C on O's site near the interface of amorphous HfO2 on amorphous InGa3Zn2O8, 6.8 Å into the amorphous InGa3Zn2O8 from interface 2
functional: TASK
remark: one site in one model; a metastable level in HSE06; the glass itself may hold the carrier; the defect moves or rebonds away from this site; includes a wider rearrangement of the stack; an unsure charge correction; its depth differs with its charge; the same calculation in HSE06 missed its lab check
ε(+6/+4) − E_VBM, a-InGa₃Zn₂O₈: 2.39 eV

C_O + H near the interface of amorphous Al₂O₃ on amorphous InGa₃Zn₂O₈, z = 1.0 Å into amorphous InGa₃Zn₂O₈, with z = 0 at interface 1
functional: HISS
remark: one site in one model; the glass itself may hold the carrier; the passivant doesn't stay bonded at the defect; includes a wider rearrangement of the stack; an unsure charge correction; its depth differs with its charge; the same calculation in HSE06 missed its lab check
ε(+7/-1) − E_VBM, a-InGa₃Zn₂O₈: 3.49 eV